DFT results

1. V2TaN3 (P-6m2), with the lattice vectors of TaNb2N3: PBE (remark: doubtful) electronic density of states near the Fermi level (within about 0.2 eV) 0.133 states/eV per atom
2. FeNi (Pm-3m), at 7.5 GPa: revPBE electronic density of states near the Fermi level (within about 0.2 eV) 1.527 states/eV per atom, spin polarisation near the Fermi level -81.55 %, highest spin moment of any atom 2.780 μB [experiment: Fe0.5Ni0.5 (alloy, Fm-3m) at ambient pressure: ordered moment 2.54 μB (single crystal, for Fe, 300 K, disordered, neutron scattering)]
3. PdPtMg2 (Fm-3m), uniaxial strain ∥ [111]: -0.5%: PBE electronic density of states near the Fermi level (within about 0.2 eV) 0.372 states/eV per atom, ⟨vF⟩ 7.660 10⁵ m/s, energy difference ΔE with respect to the unstrained lattice 0.236 meV per atom, uniaxial stress σ (positive in tension) -0.897 GPa
4. OsCaBa2O6 (Fm-3m): PBEsol (remark: not the ground state) electronic density of states near the Fermi level (within about 0.2 eV) 0.521 states/eV per atom, spin polarisation near the Fermi level 62.54 %, highest spin moment of any atom 1.074 μB
5. CoPt3Si4 (Pm): PBEsol electronic density of states near the Fermi level (within about 0.2 eV) 0.264 states/eV per atom
6. AlGa3Nb4 (Pmmm): WC electronic density of states near the Fermi level (within about 0.2 eV) 0.537 states/eV per atom
7. Sb2GaP2As (P3m1): PBE+D3(BJ) electronic density of states near the Fermi level (within about 0.2 eV) 0.198 states/eV per atom
8. CuPbK2Br6 (Fm-3m): BLYP (remark: doubtful) electronic density of states near the Fermi level (within about 0.2 eV) 0.219 states/eV per atom
9. WTaO4 (Cmmm): PBE electronic density of states near the Fermi level (within about 0.2 eV) 0.508 states/eV per atom
10. CdY (Pm-3m): PBEsol electronic density of states near the Fermi level (within about 0.2 eV) 1.182 states/eV per atom, ⟨vF⟩ 2.893 10⁵ m/s
11. NiPdSi2 (Pmc2_1), under biaxial strain of +2% in the (100) plane: PBEsol electronic density of states near the Fermi level (within about 0.2 eV) 0.302 states/eV per atom, energy difference ΔE with respect to the unstrained lattice 4.648 meV per atom, average in-plane stress (tensile positive) 1.553 GPa
12. CrWN2 (P-3m1): r2SCAN (remark: doubtful) electronic density of states near the Fermi level (within about 0.2 eV) 0.635 states/eV per atom, ⟨vF⟩ 4.607 10⁵ m/s
13. MoNbHf2N4 (P3m1), under biaxial strain of +0.8% in the (0001) plane: PBE electronic density of states near the Fermi level (within about 0.2 eV) 0.509 states/eV per atom, energy difference ΔE with respect to the unstrained lattice 2.091 meV per atom, average in-plane stress (tensile positive) 3.443 GPa
14. SnSrS3 (Amm2), at 1.5 GPa: PBE electronic density of states near the Fermi level (within about 0.2 eV) 0.233 states/eV per atom
15. Ag3Ga3Sn2 (Pmm2): SCAN electronic density of states near the Fermi level (within about 0.2 eV) 0.374 states/eV per atom
16. Cu3Li (I4/mmm), under biaxial strain of -1% in the (110) plane: PBE electronic density of states near the Fermi level (within about 0.2 eV) 0.307 states/eV per atom, ⟨vF⟩ 8.891 10⁵ m/s, energy difference ΔE with respect to the unstrained lattice 1.433 meV per atom, average in-plane stress (tensile positive) -1.742 GPa